Crystal, Symmetry, Functional, Enthalpy of mixing ΔH_mix from the C2 end members LuScSi2O7 and LuScGe2O7 [meV per atom]
triclinic ScLuSiGeO7, P1, DFT-PBE, 6.608